DFT results

Crystal, Space group, System, Functional, Remark, Result, experiment
CdInSbTe, R3m, -, DFT (LDA), -, formation energy per atom -0.2 eV per atom, -
beta-NaFeO2-type magnesium silicon nitride, -, "biaxial ε_∥ = +0.75%, (100) plane", DFT (LDA), -, strain energy E_s 1.127 meV atom⁻¹; mean in-plane stress σ_∥ (positive = tensile) 2.694 GPa, -
MgZn5O6, P-3m1, P = 3 GPa, DFT-r2SCAN, -, a-axis lattice constant 2.996 angstrom; cell parameter along the c axis 14.66 angstrom; calculated density 6.515 g cm⁻³; avg. NN distance r_NN 2.114 angstrom; shortest center-to-vertex distance in the Zn coordination polyhedron 2.121 angstrom; longest center-to-vertex distance in the Zn coordination polyhedron 2.130 angstrom, -
ZrCu3NiGa, R3m, -, DFT-r2SCAN, -, calculated density 8.458 g cm⁻³; avg. NN distance r_NN 2.547 angstrom; a-axis lattice constant 4.811 angstrom; cell parameter along the c axis 12.05 angstrom; average bond length from Ni to its 6 closest atoms 2.442 angstrom; average bond length from Cu to its 6 closest atoms 2.418 angstrom, -
Mn2GeSiAs4, I-4, -, BEEF-vdW, not the ground state, magnetic moment 1.2 μ_B/atom, -
geikielite (magnesium titanium trioxide), -, -, DFT-HSE06, -, calculated VBM–CBM gap 5.4 eV, band gap = 3.7 eV (geikielite)
Fe5Ge, P-3m1, -, DFT (LDA), -, magnetic moment 1.5 μ_B/atom, -
Ba4SiGeS4Se4, Pm, +1.5% uniaxial deformation along [010], MACE-MPA-0 (machine-learned potential), -, atomic volume 31 Å^3/atom, -
Mg6GeO8, Fm-3m, P = 12 GPa, GW (G0W0@HSE06), -, calculated lowest direct band-gap energy E_dir 8.108 eV, -
TiPd4, I4/m, -, HSEsol, -, calculated VBM–CBM gap 0.0 eV, -
CdMgSe2, P4/mmm, using the CdMgS2 cell parameters, MS2, -, calculated VBM–CBM gap 0.0 eV, -
BaPtAuGe2, I-4m2, -, DFT (LDA), -, atomic volume 21 Å^3/atom, -
MgCd2Zn5Se8, P3m1, -, AK13, -, calculated VBM–CBM gap 2.4 eV, -
LiSrSb, P4/nmm, -, SCAN, doubtful: it includes the strain energy of another functional's geometry, formation energy per atom -1.1 eV per atom, -
Sc3InO, Pm-3m, -, DFT-r2SCAN, -, density of states within about 0.2 eV of the Fermi energy 0.660 states/eV per atom; isotropic shear modulus μ (Hill approximation) 66.27 GPa; Young's modulus E in the Hill approximation 164.4 GPa; elastic stiffness constant C11 185.5 GPa; elastic stiffness constant C12 65.62 GPa; elastic stiffness constant C44 70.87 GPa, -
MgZn2F6, P-31m, at 4 GPa, SevenNet-l3i5+D3(BJ) (machine-learned potential), -, atomic volume 11 Å^3/atom, -